Calculated properties

Compound & Space group & Case & Functional & Remark & Electron effective mass [mₑ] \\
\hline
MgAgAlSe$_{3}$ & Cm, No. 8 & -3% uniaxial strain parallel to [010] & PBEsol & - & 0.14 \\
BaSrPb$_{2}$Se$_{4}$ & P2/m, No. 10 & - & LDA & - & 0.20 \\
C$_{6}$Al$_{2}$Cl$_{10}$N$_{2}$S$_{4}$ & P$\bar{1}$, No. 2 & at 2 GPa & GLLB-SC & doubtful & 2.32 \\
C12H12N2Te2 & P-1 & at 8 GPa & TASK & - & 0.69 \\